TASK gives an N dangling bond (backed by two Si) near the interface of SiO2 on Si3N4 (3.7 Å into the amorphous Si3N4 from interface 2) (remark: one site in one model; a metastable level in HSE06; the glass itself may hold the carrier; the defect moves or rebonds away from this site; the same calculation in HSE06 missed its lab check) a (+2/+1) charge transition level above the a-Si$_{3}$N$_{4}$ VBM of 0.05 eV and a (+1/0) charge transition level above the a-Si$_{3}$N$_{4}$ VBM of 0.08 eV.
r2SCAN predicts that a single H atom inserted into amorphous Ta$_{4}$N$_{5}$ (in one cell, at the most stable site, with nearby atoms N 1.03, N 1.99, Ta 2.63 Å away, without zero-point energy) (remark: not checked against measurements; a learned potential made the glass) has a solution energy E$_{s}$ per dissolved atom at the energetically preferred site, from H$_{2}$ gas of -0.32 eV.
HSE06 on r2SCAN geometries predicts that a Ga atom (bonded to 4 O; 3.52 Å from the defect) at an O vacancy holding one H (charge +1; as H on metal; the missing O was bonded to 1 In and 2 Ga; nearest metals Ga at 1.7 Å, In at 2.2 Å, Ga at 2.4 Å, Ga at 2.7 Å and Ga at 3.5 Å) in amorphous indium gallium oxide with an atomic In:Ga ratio of 3:1 (remark: such values missed their lab check; a learned potential made the glass) has a ⁷¹Ga quadrupolar coupling constant C_Q of -14.6 MHz.
PBEsol on HSE06 geometries gives a vacancy of Ga in beta-Ga2O3 (C2/m) (charge -2, spin 1/2, on the Ga site with 4 O at a mean 1.84 Å, about Cs symmetry, nucleus: Ga with 6 O at 1.87 to 2.21 Å, part of the defect, 6.55 Å from the atom with the most spin) (remark: the state is in doubt) a ⁶⁹Ga quadrupolar coupling constant C$_{Q}$ of -35.8 MHz and a net spin within the atom's Voronoi cell of 0.000 electrons.
ωB97M-V//ωB97X-D3(BJ) gives gaseous WCl5(OH2)⁺ (cation of: aquapentachlorotungsten) (remark: a structure keeps a stray imaginary mode) a 2S+1 (ground state) of 1.
PBEsol ΔSCF on r2SCAN+rVV10 geometries gives an O atom (in C2HF3O2; bonded to H and C) of reacted CF3COOH (inserted into a surface Si-Si bond) on Si(100)-(2×1), with one Cl on each dimer atom (coverage 0.85 per nm²) (remark: not checked against measurements; other products may be lower) a ΔE$_{B}$(O 1s) referenced to gas-phase CF$_{3}$COOH (O bonded to H and C) of -2.67 eV.
DD-PBE0 on HSE06 geometries predicts that Fe$_{\mathrm{In}}$ in bixbyite indium oxide (charge 0, spin 5/2, on the In site with 6 O at a mean 2.19 Å, about C2 symmetry, nucleus: In with 6 O at 2.12 to 2.24 Å, 3.35 Å from the atom with the most spin, mean of 2 alike) has a net spin within the atom's Voronoi cell of 0.001 electrons.
PBEsol + Boltzmann transport with a constant mean free path predicts that PuNi3-type YIr$_{3}$ (r2SCAN lattice parameters and atomic positions) (remark: the same calculation in r2SCAN missed its lab check) has an ordinary R$_{H}$ at 295 K (H ∥ a, low-field limit, negative if electron-like) of 0.614 ×10⁻¹⁰ m³/C, a 295 K low-field ordinary Hall coefficient (B along c, electrons negative, holes positive) of 1.31 ×10⁻¹⁰ m³/C and a direction-averaged ordinary low-field Hall coefficient R$_{H}$ at 295 K (negative for electrons) of 0.846 ×10⁻¹⁰ m³/C.
PBEsol on r2SCAN geometries predicts that the intrinsic-type stacking fault on the (111) plane of cubic indium phosphide (F$\bar{4}$3m) has an electron potential energy discontinuity at the fault, positive if higher on the cation-face side of 0.023 eV.
PBE0-D3(BJ)//ωB97X-D3(BJ) predicts that the H⁻ + NHF⁺ ion-pair channel of gas-phase NH$_{2}$F under electron impact (remark: not checked against measurements; a ground state's spin is unsure) has a 0 K thermochemical limit for the reaction of 14.81 eV.
transition-state theory on r2SCAN+rVV10 gives the reaction [C2H3O2]* + Hf(MeCp)2Me2 → Me* + [C2H3O2]Hf(MeCp)2Me (Hf(MeCp)2Me2 = dimethylbis(methylcyclopentadienyl)hafnium) at a full inhibitor layer of acetic acid (bound by AcOH + OH* → C2H3O2* + H2O; 3.4 per nm²) on amorphous SiO$_{2}$ surface with an OH density of 4.1 nm⁻² (10 Pa gas pressure, 1.45 nm² cell) (remark: not checked against measurements; an unconfirmed saddle; one patch of a glass that a learned potential made; the separated products may be too high; the slab has a lower form; with estimated vibrations) a common logarithm of the net per-site reaction rate in s⁻¹ at 150 °C, competition from other reactions ignored of -10.3, a common logarithm of the net per-site reaction rate in s⁻¹ at 250 °C, competition from other reactions ignored of -8.8 and a common logarithm of the net per-site reaction rate in s⁻¹ at 350 °C, competition from other reactions ignored of -7.7.
HSE06 on r2SCAN geometries predicts that a Zn atom (neighbours O at 1.88, 1.90 and 1.92 Å; nearest metal Zn at 3.00 Å; 2.13 Å from the defect) at an O vacancy (charge +1; the missing O was bonded to 1 In, 1 Ga and 1 Zn; nearest metals Ga at 1.8 Å, Zn at 2.1 Å, In at 2.4 Å, Zn at 3.3 Å and Zn at 3.8 Å) in a-InGaZnO (In:Ga:Zn = 5:1:6) (remark: not checked against measurements; a learned potential made the glass; it may ionize in a larger cell; the isotropic part lacks core polarization; this form is never the stable one in HSE06) has an isotropic value of the ⁶⁷Zn hyperfine A tensor of 20.6 MHz, a zinc-67 principal hyperfine parameter A of smallest magnitude of 17.1 MHz, a principal value of A(⁶⁷Zn) with the second-largest magnitude of 17.9 MHz and a ⁶⁷Zn hyperfine tensor eigenvalue of greatest magnitude of 26.9 MHz.
r2SCAN+rVV10 on r2SCAN geometries gives (110) cleavage through a layer of interstitial H in cubic gallium arsenide (F$\bar{4}$3m) (Ga and As outermost on both fracture surfaces, cleaved across a 2.00 Å interplanar gap, 8.8 H atoms/nm² in the plane (2 per primitive planar cell), neutral supercell) (remark: not checked against measurements; the guests' form in the crystal is probably only metastable) a change in rigid work of separation per H atom relative to the pure crystal of -0.14 eV, a peak cohesive stress in unrelaxed cleavage, approximated by the stress at r2SCAN's peak-stress opening of 16.2 GPa and a relative change in cohesive strength vs. the pure crystal (estimated at the r2SCAN peak-stress separation) of -6.2 %.
r2SCAN+rVV10 predicts that the reaction Ta-O + H2 → Ta-H + H-O of one molecule with one Ta-O bond in amorphous Ta2O5 (at one 1.98 Å bond picked for a low transition state and for a low product, with the attacked Ta bonded to 5 O, and the leaving O to 2 Ta at an angle of 105° to the bond) (remark: a learned potential made the glass; other bonds change too; reducing the cations instead may be far more favourable; the attacked bond doesn't fully break) has a zero-point energy correction to the transition-state energy relative to the free gas and the empty glass of 0.09 eV and a ΔZPE of reaction (vs. free molecule + bare glass) of 0.24 eV.
r2SCAN + T-matrix and Boltzmann transport gives Al on Hf's site in monoclinic HfO2 (P21/c) (charge +1, no free-carrier scattering, 1e20 defects/cm³) (remark: this method missed its lab check on dopants that give free carriers; the defect's scattering is probably a little low; the host's anharmonic force constants fit less well than usual) an avg. phonon-defect relaxation rate 1/τ$_{def}$ (f = 1.5 THz) of 26 ns⁻¹, an avg. phonon-defect relaxation rate 1/τ$_{def}$ (f = 2 THz) of 100 ns⁻¹, an avg. phonon-defect relaxation rate 1/τ$_{def}$ (f = 3 THz) of 67 ns⁻¹, an avg. phonon-defect relaxation rate 1/τ$_{def}$ (f = 4 THz) of 95 ns⁻¹, an avg. phonon-defect relaxation rate 1/τ$_{def}$ (f = 6 THz) of 110 ns⁻¹ and an avg. phonon-defect relaxation rate 1/τ$_{def}$ (f = 8 THz) of 130 ns⁻¹.
harmonic transition-state theory on rev-vdW-DF2 predicts that the reaction Al(CH3)2Cl* → Al(CH3)2* + Cl* on Al-terminated θ-CuAl2(001) precovered with 21.9 Cu per nm² (1.46 nm² cell) (remark: this method missed its lab check on clean surfaces' barriers; the surface itself rearranges; the layer rearranges into a lower form than its reference; an adsorbed state may be short-lived; it may split as it lands; the layer has a lower arrangement that the search missed; the barrier may be too high, as the path starts above the reactants' lowest state; counts from the reactant's rearranged layer; the top may be too high, as its layer is in a higher form than the reactant's; the layer is metastable) has a 200 °C forward rate constant, log10(k/s⁻¹) of 4.6, a 300 °C forward rate constant, log10(k/s⁻¹) of 6.1 and a 400 °C forward rate constant, log10(k/s⁻¹) of 7.1.